Within GGA-PBEsol, MnSr₂O₃ [#71] is found to have a mean density of states in a window of roughly ±0.4 eV centred on E_F of 0.170 states/eV per atom, a near-E_F spin polarization of -33.07 % and a max. atomic spin moment m_s of 2.754 Bohr magnetons.
Ni₂CoAu₃O₆ [#12] was studied in r²SCAN (remark: not the ground state), where its mean density of states in a window of roughly ±0.4 eV centred on E_F equals 0.425 states/eV per atom, its near-E_F spin polarization equals 56.20 %, its highest Γ-point phonon frequency of the simulation cell equals 624.4 1/cm and its max. atomic spin moment m_s equals 1.246 Bohr magnetons.
Within HSE, GaAlW₄ [#65] (remark: doubtful: the average over energy may be far from the value at the Fermi level itself, and can even change the other way) is found to have a mean density of states in a window of roughly ±0.4 eV centred on E_F of 0.522 states/eV per atom.
WMg₃N₃ [#63] was studied in HSE, where its mean density of states in a window of roughly ±0.4 eV centred on E_F equals 0.050 states/eV per atom.
Within GGA-PBEsol, Nb₆TiZr₂ [#69] (remark: doubtful: it relaxed to a cell whose proportions differ from the given one's by over 8%) is found to have a mean density of states in a window of roughly ±0.4 eV centred on E_F of 1.439 states/eV per atom, a highest Γ-point phonon frequency of the simulation cell of 188.6 1/cm and an energy relative to the composition-weighted average of TiNb₂ and ZrNb₂ in their I4/mmm forms of 12.31 meV per atom.
ZrHf₂Te₃S₂Se [#8] was studied in DFT-LDA, where its mean density of states in a window of roughly ±0.4 eV centred on E_F equals 0.226 states/eV per atom.
Within TASK, Bi₄PtPd₃Gd₄ [#215] is found to have a mean density of states in a window of roughly ±0.4 eV centred on E_F of 0.038 states/eV per atom, a near-E_F spin polarization of 6.64 % and a max. atomic spin moment m_s of 6.812 Bohr magnetons.
FeRe₃B₄ [#6] was studied in r²SCAN, where its mean density of states in a window of roughly ±0.4 eV centred on E_F equals 0.466 states/eV per atom, its near-E_F spin polarization equals -19.86 %, its highest Γ-point phonon frequency of the simulation cell equals 780.9 1/cm and its max. atomic spin moment m_s equals 2.663 Bohr magnetons.
Ga₃Mg₆Si₂Ge [#5] was studied in PBEsol+D3(BJ), where its mean density of states in a window of roughly ±0.4 eV centred on E_F equals 0.228 states/eV per atom.
SnYLa₅SiC₂ [#71] was studied in vdW-DF3-opt1, where its mean density of states in a window of roughly ±0.4 eV centred on E_F equals 0.529 states/eV per atom.
Within rMS-RPBEl, AlY₃Se₂ [#12] is found to have a mean density of states in a window of roughly ±0.4 eV centred on E_F of 0.254 states/eV per atom.
TaZrB₄ [#191] (2 + 2 superlattice) was studied in WC, where its mean density of states in a window of roughly ±0.4 eV centred on E_F equals 0.198 states/eV per atom.
Within SOGGA, Sr2PdPtSb2 [Pc] (on the lattice of Sr2PdPtAs2) is found to have a mean density of states in a window of roughly ±0.4 eV centred on E_F of 0.395 states/eV per atom.
Within BEEF-vdW, Cu₂Ag₃ [#69] is found to have a mean density of states in a window of roughly ±0.4 eV centred on E_F of 0.279 states/eV per atom.
InIr [#221] was studied in optB88-vdW, where its mean density of states in a window of roughly ±0.4 eV centred on E_F equals 0.569 states/eV per atom.
Within DFT-LDA, AuAgBeGeO₄ [#82] is found to have a mean density of states in a window of roughly ±0.4 eV centred on E_F of 0.350 states/eV per atom.